Relaxed structures from a DFT study of these cases:
- a Si vacancy with added 3 H near the interface of SiO2 on the polar faces of 4H-SiC
- a Si vacancy near the interface of SiO2 on the polar faces of 4H-SiC

They can include metastable forms and reference structures, such as a clean host or a free molecule. Learned potentials proposed many of the starting structures, and made any amorphous part.

A periodic cell (C91H11O63Si119, net moment 1 μB), relaxed in r2SCAN:
284
Lattice="11.0972 0 0 -0.4268 11.089 0 -0.8096 0.6209 25.9901" pbc="T T T"
C 4.059 4.634 0.507
C 4.934 1.63 0.646
C 3.169 7.627 0.637
C 7.955 1.042 0.741
C 0.968 5.301 0.731
C 6.155 6.863 0.705
C 8.272 9.029 0.705
C 10.847 0.114 0.764
C 1.882 2.382 0.759
C 10.008 3.053 0.785
C 7.029 3.891 0.782
C 9.178 6.068 0.82
C 0.18 8.29 0.805
C 5.301 9.815 0.783
C 2.314 10.561 0.758
Si 3.623 2.896 1.236
Si 2.75 5.853 1.176
Si 5.735 5.13 1.303
Si 4.875 8.086 1.342
Si 1.891 8.82 1.349
Si 7.029 10.322 1.278
Si 1.456 0.662 1.383
Si 6.592 2.176 1.357
Si 0.601 3.579 1.387
Si 8.732 4.319 1.398
Si -0.23 6.586 1.44
Si 7.85 7.323 1.36
Si 9.979 9.501 1.383
Si 4.031 11.042 1.366
Si 9.628 1.366 1.499
C 2.745 5.845 3.128
C 6.588 2.153 3.241
C 3.615 2.899 3.163
C 5.722 5.114 3.2
C 7.869 7.322 3.24
C 4.873 8.075 3.223
C 1.898 8.808 3.236
C 7.028 10.314 3.195
C 4.029 11.037 3.244
C 1.462 0.67 3.261
C 9.595 1.39 3.332
C 0.612 3.611 3.264
C 8.729 4.359 3.268
C -0.229 6.574 3.292
C 9.993 9.524 3.262
Si 5.303 3.39 3.85
Si 2.334 4.127 3.825
Si 4.442 6.344 3.832
Si 6.585 8.574 3.847
Si 6.165 0.431 3.869
Si 3.178 1.18 3.862
Si 0.204 1.898 3.925
Si 8.292 2.635 3.898
Si 10.439 4.847 3.899
Si 7.432 5.597 3.864
Si 1.489 7.074 3.858
Si 9.575 7.807 3.898
Si 3.6 9.309 3.873
Si 0.611 10.029 3.887
Si 8.719 10.753 3.906
C 5.304 3.386 5.749
C 2.335 4.128 5.735
C 4.445 6.348 5.734
C 6.582 8.57 5.744
C 6.162 0.421 5.76
C 3.175 1.177 5.764
C 0.192 1.902 5.798
C 8.289 2.637 5.777
C 10.434 4.854 5.777
C 7.434 5.601 5.754
C 1.484 7.077 5.753
C 9.576 7.812 5.779
C 3.598 9.308 5.766
C 0.61 10.034 5.78
C 8.715 10.759 5.785
Si 1.472 0.674 6.412
Si 9.571 1.4 6.396
Si 6.577 2.143 6.388
Si 3.604 2.898 6.395
Si 0.632 3.633 6.389
Si 8.719 4.367 6.386
Si 5.721 5.117 6.374
Si 2.754 5.847 6.388
Si -0.227 6.583 6.386
Si 7.856 7.333 6.38
Si 4.877 8.072 6.385
Si 1.896 8.804 6.397
Si 9.998 9.537 6.414
Si 7.007 10.282 6.411
Si 4.028 11.031 6.4
C 1.467 0.678 8.301
C 9.568 1.399 8.265
C 6.57 2.137 8.266
C 3.603 2.894 8.293
C 0.635 3.636 8.266
C 8.721 4.366 8.261
C 5.717 5.122 8.256
C 2.748 5.847 8.283
C -0.226 6.59 8.262
C 7.852 7.341 8.254
C 4.877 8.072 8.278
C 1.891 8.807 8.284
C 9.994 9.542 8.3
C 7.006 10.288 8.299
C 4.024 11.03 8.294
Si 7.863 0.928 8.932
Si 1.9 2.409 8.934
Si 10.029 3.114 8.862
Si 6.982 3.867 8.854
Si 4.024 4.618 8.93
Si 1.043 5.355 8.921
Si 9.146 6.124 8.857
Si 6.159 6.841 8.916
Si 3.172 7.574 8.918
Si 0.183 8.311 8.917
Si 8.277 9.05 8.941
Si 5.302 9.797 8.939
Si 2.321 10.531 8.925
Si -0.678 11.273 8.922
Si 4.874 1.661 8.95
C 10.045 3.103 10.723
C 6.973 3.861 10.703
C 9.138 6.132 10.704
C 7.865 0.934 10.825
C 1.897 2.416 10.842
C 4.026 4.62 10.839
C 1.042 5.35 10.832
C 6.154 6.842 10.811
C 3.164 7.577 10.811
C 0.173 8.307 10.813
C 8.271 9.05 10.839
C 5.297 9.8 10.834
C 2.312 10.535 10.814
C -0.683 11.282 10.82
C 4.87 1.662 10.878
Si 8.721 4.364 11.122
Si 1.46 0.684 11.42
Si 5.762 5.107 11.412
Si -0.274 6.563 11.405
Si 1.882 8.81 11.426
Si 9.981 9.552 11.409
Si 9.564 1.436 11.461
Si 6.6 2.174 11.469
Si 3.592 2.909 11.51
Si 0.595 3.63 11.466
Si 2.756 5.859 11.466
Si 7.846 7.317 11.506
Si 4.885 8.078 11.461
Si 6.997 10.286 11.523
Si 4.015 11.007 11.488
C 8.741 4.308 12.845
C 1.463 0.688 13.289
C 5.815 5.088 13.293
C -0.265 6.538 13.324
C 4.705 8.025 13.308
C 1.847 8.822 13.311
C 9.977 9.566 13.311
C 7.004 10.398 13.336
C 6.596 2.206 13.405
C 0.567 3.638 13.427
C 2.782 5.866 13.383
C 7.925 7.198 13.37
C 4.005 11.001 13.405
C 9.593 1.462 13.479
C 3.569 2.928 13.479
Si 9.551 7.791 13.747
Si 7.65 5.437 13.81
Si 8.642 10.794 13.845
Si 8.339 2.875 13.899
Si 10.187 4.786 13.864
Si 4.58 6.32 13.934
Si 1.431 7.087 13.893
Si 0.591 10.064 13.883
Si 6.174 0.428 13.955
Si 3.162 1.152 13.968
Si 0.226 1.895 14.002
Si 5.337 3.429 13.971
Si 3.547 9.25 14.033
Si 2.246 4.205 14.05
H 7.109 8.054 14.845
C 8.721 4.392 15.17
H 1.23 7.196 15.351
O 6.02 0.468 15.588
O 2.959 0.986 15.609
O 5.462 3.625 15.617
O 4.791 6.194 15.576
O 9.675 8.002 15.562
O 0.6 10.205 15.561
O 0.451 1.677 15.684
O 1.999 4.482 15.681
O 3.318 8.974 15.668
O 8.719 10.557 15.713
O 7.108 8.361 15.822
H -0.511 8.139 15.886
Si 1.535 0.537 16.234
H 8.707 4.437 16.256
Si 8.476 8.993 16.282
H 8.936 11.307 16.394
Si 5.18 4.932 16.52
H 10.393 1.816 16.975
Si 6.101 0.728 17.147
Si 2.4 5.144 17.107
O 2.422 6.763 17.104
Si 3.087 8.25 17.106
O 7.214 1.869 17.425
O 3.885 4.614 17.449
O 9.695 1.333 17.461
O 6.295 5.258 17.648
O 4.731 1.306 17.798
O 4.539 8.175 17.808
O 8.913 8.955 17.805
O 6.118 10.391 17.827
O 1.17 11.49 17.845
O 2.075 9.1 18.058
Si 8.522 2.113 18.315
O 1.485 4.589 18.33
O 8.865 3.69 18.499
Si 5.598 9.067 18.62
O 8.959 6.444 18.704
Si 8.428 7.95 19.007
O 6.823 8.084 19.026
Si 1.473 10.308 18.951
Si 4.496 2.167 19.159
Si 5.887 4.972 19.225
O 2.945 2.581 19.281
O 5.465 3.421 19.349
Si 8.737 5.012 19.462
Si 1.855 3.7 19.649
O 8.284 1.349 19.713
O 0.056 9.99 19.664
H 4.879 5.885 19.754
O 4.893 9.583 19.964
O 7.254 5.1 20.09
O 0.493 2.975 20.165
O 2.509 10.635 20.173
O 4.929 1.171 20.349
O 9.077 8.522 20.353
O 9.811 4.851 20.646
Si 4.059 10.749 20.688
O 2.415 4.628 20.878
Si -0.98 9.657 20.864
Si 8.683 1.122 21.267
Si -0.523 3.574 21.297
O 9.267 10.945 21.344
O 9.502 2.451 21.711
O 1.045 6.667 21.767
O 7.333 0.902 22.15
O -0.179 9.015 22.108
Si 1.647 5.218 22.189
O 4.524 10.623 22.233
O 0.41 4.174 22.495
Si 0.211 7.611 22.787
Si 5.622 11.508 23.058
O 9.963 6.791 23.21
O 2.532 5.475 23.513
O 5.215 1.563 23.802
O 8.826 4.459 24.097
O 1.162 7.878 24.069
O 4.138 3.698 24.233
O 9.744 2.03 24.313
O 5.075 5.998 24.31
O 3.939 8.193 24.277
O 6.673 8.253 24.281
O 2.363 10.107 24.329
O 8.717 10.37 24.337
O 6.181 10.667 24.301
O -0.002 11.259 24.329
O 2.632 1.58 24.363
Si 9.579 5.875 24.483
Si 3.686 5.169 24.619
Si 4.087 2.199 24.751
Si 5.32 7.517 24.831
Si 2.445 8.56 24.784
Si 7.321 9.671 24.845
Si 1.497 11.323 24.908
Si 9.63 11.63 24.894
Si 8.786 3.124 25.052
O 7.429 2.149 25.329
O -0.102 5.664 25.29
O 8.535 6.762 25.357
H 0.989 3.014 25.654
H 6.251 4.499 25.678
H -0.651 8.866 25.699
H 4.459 10.446 25.681

A periodic cell (C91H11O63Si119, net moment 1 μB), relaxed in r2SCAN:
284
Lattice="11.0972 0 0 -0.4268 11.089 0 -0.8096 0.6209 25.9901" pbc="T T T"
C 4.051 4.628 0.507
C 4.925 1.625 0.645
C 3.161 7.621 0.636
C 7.947 1.037 0.741
C 0.959 5.296 0.731
C 6.147 6.858 0.705
C 8.264 9.024 0.705
C 10.839 0.108 0.764
C 1.874 2.377 0.759
C 10 3.047 0.784
C 7.02 3.885 0.782
C 9.17 6.062 0.819
C 0.171 8.285 0.804
C 5.293 9.81 0.783
C 2.306 10.556 0.758
Si 3.615 2.89 1.236
Si 2.742 5.847 1.176
Si 5.727 5.125 1.302
Si 4.867 8.081 1.342
Si 1.883 8.814 1.349
Si 7.021 10.317 1.278
Si 1.448 0.657 1.383
Si 6.584 2.171 1.356
Si 0.593 3.573 1.387
Si 8.724 4.313 1.397
Si -0.238 6.581 1.44
Si 7.842 7.317 1.36
Si 9.971 9.495 1.383
Si 4.023 11.037 1.366
Si 9.62 1.361 1.499
C 2.737 5.839 3.128
C 6.58 2.148 3.24
C 3.607 2.894 3.162
C 5.714 5.109 3.2
C 7.861 7.317 3.24
C 4.865 8.069 3.222
C 1.89 8.803 3.236
C 7.02 10.308 3.195
C 4.021 11.032 3.243
C 1.454 0.665 3.261
C 9.587 1.385 3.332
C 0.604 3.606 3.263
C 8.721 4.353 3.267
C -0.237 6.569 3.291
C 9.985 9.518 3.262
Si 5.295 3.384 3.849
Si 2.326 4.121 3.825
Si 4.434 6.338 3.831
Si 6.577 8.568 3.847
Si 6.156 0.426 3.869
Si 3.17 1.175 3.862
Si 0.196 1.892 3.925
Si 8.284 2.63 3.898
Si 10.43 4.841 3.899
Si 7.424 5.592 3.864
Si 1.481 7.069 3.858
Si 9.567 7.802 3.897
Si 3.592 9.304 3.873
Si 0.603 10.024 3.887
Si 8.711 10.748 3.905
C 5.296 3.381 5.748
C 2.327 4.123 5.735
C 4.437 6.343 5.734
C 6.574 8.565 5.744
C 6.154 0.416 5.76
C 3.167 1.172 5.763
C 0.184 1.897 5.797
C 8.281 2.631 5.776
C 10.427 4.849 5.776
C 7.426 5.596 5.754
C 1.475 7.072 5.752
C 9.568 7.807 5.779
C 3.59 9.302 5.766
C 0.602 10.029 5.78
C 8.707 10.754 5.784
Si 1.464 0.668 6.412
Si 9.563 1.395 6.396
Si 6.569 2.138 6.388
Si 3.596 2.892 6.394
Si 0.623 3.628 6.389
Si 8.711 4.361 6.386
Si 5.713 5.112 6.374
Si 2.746 5.842 6.388
Si -0.235 6.578 6.385
Si 7.848 7.328 6.38
Si 4.869 8.066 6.385
Si 1.888 8.798 6.397
Si 9.99 9.531 6.414
Si 6.999 10.277 6.41
Si 4.02 11.026 6.4
C 1.459 0.672 8.301
C 9.56 1.394 8.265
C 6.562 2.131 8.266
C 3.595 2.889 8.293
C 0.627 3.63 8.266
C 8.713 4.361 8.261
C 5.709 5.116 8.256
C 2.74 5.842 8.282
C -0.234 6.584 8.262
C 7.844 7.336 8.254
C 4.869 8.067 8.278
C 1.883 8.802 8.284
C 9.986 9.537 8.299
C 6.998 10.283 8.298
C 4.016 11.024 8.293
Si 7.855 0.923 8.932
Si 4.866 1.656 8.95
Si 1.892 2.404 8.934
Si 10.021 3.109 8.862
Si 6.974 3.861 8.854
Si 4.016 4.613 8.929
Si 1.034 5.349 8.92
Si 9.138 6.119 8.857
Si 6.151 6.836 8.915
Si 3.164 7.568 8.918
Si 0.175 8.305 8.916
Si 8.269 9.045 8.94
Si 5.294 9.791 8.939
Si 2.313 10.526 8.924
Si -0.686 11.268 8.922
C 10.037 3.098 10.723
C 6.965 3.856 10.703
C 9.13 6.127 10.703
C 7.857 0.929 10.825
C 1.889 2.411 10.842
C 4.018 4.614 10.839
C 1.034 5.345 10.832
C 6.146 6.836 10.811
C 3.156 7.571 10.81
C 0.165 8.302 10.812
C 8.263 9.045 10.838
C 5.289 9.795 10.833
C 2.304 10.53 10.813
C -0.691 11.277 10.82
C 4.862 1.657 10.878
Si 8.713 4.359 11.122
Si 1.452 0.678 11.42
Si 5.754 5.102 11.412
Si -0.282 6.558 11.405
Si 1.874 8.805 11.426
Si 9.973 9.547 11.409
Si 9.556 1.431 11.46
Si 6.592 2.168 11.469
Si 3.584 2.904 11.51
Si 0.587 3.625 11.465
Si 2.748 5.853 11.466
Si 7.838 7.312 11.506
Si 4.877 8.073 11.46
Si 6.99 10.28 11.523
Si 4.007 11.001 11.487
C 8.733 4.303 12.844
C 1.455 0.683 13.288
C 5.807 5.082 13.292
C -0.273 6.533 13.324
C 4.697 8.02 13.307
C 1.839 8.817 13.31
C 9.969 9.561 13.311
C 6.996 10.393 13.336
C 6.588 2.2 13.405
C 0.559 3.632 13.426
C 2.774 5.861 13.383
C 7.917 7.193 13.37
C 3.997 10.996 13.405
C 9.585 1.457 13.479
C 3.561 2.923 13.479
Si 9.543 7.786 13.747
Si 7.643 5.432 13.809
Si 8.634 10.789 13.844
Si 8.331 2.87 13.899
Si 10.179 4.781 13.864
Si 4.571 6.315 13.933
Si 1.423 7.082 13.893
Si 0.583 10.059 13.883
Si 6.165 0.422 13.954
Si 3.154 1.147 13.968
Si 0.218 1.89 14.002
Si 5.329 3.423 13.97
Si 3.539 9.245 14.033
Si 2.238 4.199 14.05
H 7.102 8.048 14.843
C 8.713 4.387 15.169
H 1.223 7.191 15.351
O 6.011 0.463 15.587
O 2.951 0.98 15.609
O 5.454 3.619 15.616
O 4.783 6.189 15.575
O 9.667 7.997 15.561
O 0.592 10.2 15.56
O 0.443 1.672 15.683
O 1.991 4.476 15.681
O 3.31 8.969 15.668
O 8.711 10.552 15.712
O 7.101 8.356 15.819
H -0.519 8.134 15.886
Si 1.527 0.531 16.234
H 8.699 4.432 16.256
Si 8.468 8.988 16.281
H 8.929 11.302 16.393
Si 5.172 4.927 16.52
H 10.386 1.811 16.976
Si 6.094 0.721 17.146
Si 2.392 5.138 17.106
O 2.415 6.758 17.103
Si 3.079 8.245 17.105
O 7.207 1.863 17.423
O 3.877 4.608 17.448
O 9.688 1.328 17.462
O 6.287 5.253 17.647
O 4.724 1.299 17.799
O 4.531 8.171 17.809
O 8.905 8.949 17.804
O 6.113 10.385 17.824
O 1.162 11.485 17.845
O 2.065 9.094 18.057
Si 8.514 2.108 18.314
O 1.477 4.583 18.329
O 8.857 3.685 18.498
Si 5.59 9.062 18.62
O 8.952 6.438 18.703
Si 8.421 7.945 19.006
O 6.815 8.078 19.024
Si 1.465 10.303 18.95
Si 4.489 2.161 19.159
Si 5.879 4.966 19.224
O 2.938 2.576 19.279
O 5.458 3.415 19.347
Si 8.729 5.006 19.461
Si 1.847 3.695 19.648
O 8.274 1.345 19.713
O 0.049 9.986 19.664
H 4.871 5.878 19.754
O 4.888 9.581 19.963
O 7.247 5.095 20.089
O 0.486 2.969 20.164
O 2.502 10.629 20.172
O 4.92 1.168 20.352
O 9.07 8.515 20.352
O 9.803 4.845 20.645
Si 4.052 10.744 20.688
O 2.407 4.623 20.878
Si -0.988 9.651 20.863
Si 8.674 1.117 21.266
Si -0.531 3.568 21.297
O 9.258 10.939 21.342
O 9.495 2.445 21.71
O 1.037 6.662 21.767
O 7.325 0.897 22.15
O -0.187 9.009 22.107
Si 1.639 5.212 22.188
O 4.516 10.617 22.233
O 0.402 4.168 22.494
Si 0.202 7.606 22.787
Si 5.614 11.503 23.058
O 9.955 6.785 23.21
O 2.523 5.469 23.513
O 5.207 1.558 23.802
O 8.818 4.453 24.096
O 1.153 7.873 24.069
O 4.13 3.693 24.233
O 9.736 2.025 24.312
O 5.067 5.992 24.309
O 3.93 8.187 24.277
O 6.665 8.248 24.281
O 2.355 10.102 24.328
O 8.709 10.364 24.337
O 6.173 10.661 24.3
O -0.01 11.254 24.329
O 2.624 1.574 24.363
Si 9.571 5.869 24.483
Si 3.677 5.163 24.619
Si 4.079 2.193 24.751
Si 5.312 7.512 24.831
Si 2.436 8.554 24.784
Si 7.313 9.666 24.845
Si 1.488 11.318 24.908
Si 9.622 11.625 24.894
Si 8.778 3.118 25.051
O 7.421 2.143 25.328
O -0.11 5.658 25.289
O 8.527 6.757 25.357
H 0.981 3.009 25.654
H 6.242 4.493 25.678
H -0.659 8.86 25.699
H 4.451 10.44 25.68

A periodic cell (C91H11O63Si119, net moment 1 μB), relaxed in r2SCAN:
284
Lattice="11.0972 0 0 -0.4268 11.089 0 -0.8096 0.6209 25.9901" pbc="T T T"
C 4.062 4.619 0.495
C 4.936 1.613 0.616
C 3.168 7.622 0.634
C 7.948 1.039 0.726
C 1.875 2.375 0.747
C 0.962 5.295 0.718
C 6.15 6.856 0.7
C 8.266 9.025 0.694
C 2.308 10.554 0.746
C 10.84 0.108 0.754
C 9.999 3.047 0.77
C 7.023 3.885 0.778
C 9.172 6.062 0.812
C 0.173 8.284 0.796
C 5.297 9.806 0.771
Si 3.622 2.881 1.214
Si 2.747 5.844 1.159
Si 6.585 2.168 1.343
Si 5.731 5.123 1.297
Si 4.871 8.079 1.336
Si 1.885 8.814 1.339
Si 7.022 10.318 1.264
Si 4.026 11.033 1.35
Si 1.449 0.656 1.371
Si 0.594 3.572 1.373
Si 8.725 4.313 1.389
Si -0.236 6.58 1.43
Si 7.844 7.318 1.351
Si 9.972 9.496 1.372
Si 9.621 1.361 1.484
C 3.605 2.889 3.148
C 2.734 5.837 3.116
C 6.576 2.146 3.23
C 5.711 5.107 3.194
C 7.859 7.317 3.232
C 4.863 8.069 3.216
C 1.886 8.802 3.226
C 7.017 10.309 3.185
C 4.018 11.031 3.231
C 1.45 0.664 3.252
C 9.583 1.384 3.32
C 0.6 3.604 3.252
C 8.719 4.352 3.26
C -0.239 6.568 3.283
C 9.982 9.518 3.253
Si 3.166 1.173 3.85
Si 5.29 3.381 3.838
Si 2.323 4.118 3.811
Si 4.43 6.337 3.821
Si 1.479 7.067 3.846
Si 6.574 8.569 3.837
Si 6.152 0.424 3.857
Si 0.191 1.892 3.915
Si 8.279 2.628 3.887
Si 10.428 4.84 3.889
Si 7.421 5.591 3.855
Si 9.564 7.802 3.888
Si 3.587 9.303 3.861
Si 0.598 10.023 3.877
Si 8.707 10.748 3.895
C 5.287 3.377 5.738
C 2.317 4.122 5.725
C 7.418 5.595 5.746
C 4.427 6.341 5.724
C 1.468 7.072 5.742
C 6.565 8.565 5.736
C 6.144 0.414 5.75
C 3.158 1.17 5.755
C 0.175 1.897 5.791
C 8.273 2.629 5.767
C 10.419 4.849 5.769
C 9.56 7.807 5.771
C 3.579 9.303 5.755
C 0.593 10.029 5.771
C 8.699 10.754 5.777
Si 1.453 0.668 6.404
Si 9.553 1.394 6.39
Si 6.56 2.135 6.377
Si 3.585 2.891 6.383
Si 0.614 3.629 6.383
Si 8.702 4.359 6.375
Si 5.702 5.109 6.359
Si 2.735 5.841 6.379
Si -0.241 6.579 6.375
Si 7.839 7.329 6.369
Si 4.856 8.067 6.372
Si 1.877 8.798 6.388
Si 9.982 9.531 6.405
Si 6.99 10.277 6.4
Si 4.01 11.024 6.39
C 5.693 5.111 8.24
C 7.83 7.337 8.244
C 1.443 0.672 8.297
C 9.547 1.392 8.264
C 6.551 2.129 8.259
C 3.579 2.888 8.284
C 0.612 3.633 8.266
C 8.701 4.356 8.252
C 2.723 5.842 8.275
C -0.244 6.586 8.254
C 4.849 8.069 8.262
C 1.866 8.801 8.277
C 9.974 9.538 8.293
C 6.984 10.285 8.29
C 4.002 11.023 8.286
Si 6.96 3.86 8.84
Si 9.129 6.115 8.833
Si 7.843 0.92 8.931
Si 4.852 1.655 8.935
Si 1.875 2.404 8.927
Si 10.008 3.106 8.861
Si 3.997 4.615 8.915
Si 1.019 5.354 8.924
Si 6.124 6.836 8.887
Si 3.146 7.569 8.915
Si 0.158 8.306 8.917
Si 8.257 9.053 8.927
Si 5.281 9.787 8.932
Si 2.297 10.523 8.916
Si -0.701 11.265 8.922
C 10.02 3.093 10.729
C 6.948 3.854 10.694
C 9.122 6.117 10.679
C 7.842 0.923 10.837
C 1.867 2.412 10.838
C 3.994 4.619 10.827
C 1.01 5.354 10.848
C 6.113 6.833 10.77
C 3.139 7.574 10.8
C 0.141 8.304 10.816
C 8.247 9.051 10.829
C 5.278 9.792 10.825
C 2.284 10.527 10.805
C -0.712 11.271 10.827
C 4.845 1.659 10.863
Si 8.696 4.356 11.112
Si 1.431 0.674 11.412
Si 5.73 5.106 11.376
Si -0.313 6.572 11.43
Si 7.813 7.302 11.39
Si 1.854 8.797 11.429
Si 9.954 9.54 11.437
Si 9.544 1.425 11.477
Si 6.575 2.167 11.453
Si 3.564 2.908 11.485
Si 0.569 3.63 11.472
Si 2.728 5.867 11.471
Si 4.859 8.072 11.492
Si 6.97 10.272 11.536
Si 3.992 10.994 11.453
C 8.715 4.301 12.839
C 7.957 7.112 13.215
C 1.432 0.678 13.281
C 5.766 5.088 13.267
C 4.782 8.049 13.306
C 1.815 8.813 13.311
C 9.946 9.569 13.342
C 6.566 2.206 13.415
C 0.535 3.642 13.44
C 2.748 5.857 13.418
C -0.347 6.556 13.351
C 6.997 10.395 13.37
C 3.981 10.986 13.366
C 9.575 1.459 13.526
C 3.537 2.921 13.457
Si 7.592 5.404 13.796
Si 4.559 6.391 13.81
Si 6.137 0.421 13.867
Si 3.127 1.14 13.89
Si 8.322 2.87 13.91
Si 5.289 3.439 13.939
Si 10.15 4.803 13.872
Si 1.371 7.092 13.924
Si 9.471 7.833 13.892
Si 0.567 10.043 13.907
Si 8.627 10.779 13.915
Si 0.219 1.897 14.019
Si 3.555 9.18 13.976
Si 2.22 4.197 14.056
C 8.664 4.4 15.164
H 1.194 7.179 15.372
O 9.23 7.938 15.512
O 5.684 0.597 15.644
O 3.052 0.949 15.571
O 5.423 3.686 15.587
O 5.103 6.319 15.618
O 3.338 8.977 15.635
O 0.632 10.234 15.566
H 4.676 0.638 15.701
O 0.545 1.702 15.689
O 2.043 4.43 15.701
O 8.565 10.499 15.732
H 5.582 7.148 15.928
Si 1.597 0.531 16.236
H 8.641 4.459 16.249
Si 8.306 8.894 16.409
H 8.915 11.174 16.383
Si 5.278 4.921 16.59
O 6.778 8.48 16.617
H 10.487 1.813 16.992
O 2.467 6.758 17.033
Si 2.423 5.15 17.102
Si 3.115 8.255 17.084
Si 6.202 0.879 17.236
O 7.363 1.986 17.278
O 3.941 4.695 17.442
O 9.824 1.352 17.541
O 6.389 5.214 17.704
O 4.588 8.122 17.717
O 4.844 1.509 17.829
O 9.05 8.991 17.843
O 6.276 10.572 17.781
O 1.302 11.505 17.838
O 2.108 9.083 18.041
Si 8.632 2.169 18.294
O 1.546 4.587 18.34
Si 5.871 9.002 18.262
O 8.959 3.742 18.49
O 9.072 6.461 18.706
Si 1.573 10.308 18.95
Si 8.564 7.981 19.028
O 6.958 8.104 19.126
Si 4.565 2.233 19.268
O 3.007 2.605 19.346
Si 5.987 5.036 19.317
O 5.481 3.519 19.501
Si 8.847 5.053 19.471
O 5.045 9.617 19.621
O 8.265 1.423 19.677
Si 1.9 3.718 19.677
O 0.173 10.054 19.708
H 5.009 6.013 19.776
O 7.374 5.126 20.133
O 2.664 10.608 20.114
O 0.551 2.97 20.181
O 5.045 1.153 20.343
O 9.245 8.486 20.387
Si 4.26 10.656 20.517
O 9.911 4.87 20.657
O 2.44 4.669 20.892
Si -0.891 9.688 20.872
Si 8.705 1.14 21.222
Si -0.471 3.571 21.308
O 9.292 10.965 21.273
O 9.536 2.458 21.685
O 1.053 6.682 21.794
O 7.38 0.921 22.135
O 4.716 10.474 22.074
Si 1.662 5.235 22.207
O -0.119 9.073 22.155
O 0.451 4.164 22.518
Si 0.216 7.638 22.801
Si 5.651 11.457 22.98
O 9.961 6.818 23.211
O 2.556 5.468 23.527
O 5.142 1.468 23.691
O 8.824 4.462 24.08
O 1.16 7.869 24.097
O 4.192 3.678 24.218
O 9.719 2.022 24.302
O 5.093 5.99 24.307
O 3.939 8.186 24.273
O 6.67 8.252 24.277
O 2.369 10.109 24.32
O 8.725 10.355 24.329
O 6.196 10.678 24.276
O -0.007 11.266 24.318
O 2.613 1.591 24.356
Si 9.573 5.881 24.469
Si 3.715 5.144 24.615
Si 4.098 2.165 24.702
Si 5.32 7.513 24.825
Si 2.449 8.561 24.783
Si 7.319 9.67 24.831
Si 1.492 11.323 24.893
Si 9.623 11.625 24.882
Si 8.767 3.125 25.034
O 7.395 2.165 25.311
O -0.112 5.656 25.279
O 8.525 6.756 25.35
H 0.979 3.005 25.642
H 6.245 4.495 25.674
H -0.659 8.86 25.691
H 4.458 10.436 25.668
